Computed values

Calculations on Sc₂TaNbO₈ (P-1, No. 2) with DFT (r2SCAN) (remark: doubtful: the cell and its end members may not have kept one structure) yield an enthalpy of mixing ΔH_mix from the P21/c end members ScTaO₄ and ScNbO₄ of 0.148 meV per atom.